Q: What does r²SCAN give for Ti2V3H (I-4m2)?
A: The mean atomic volume is 13 A^3/atom.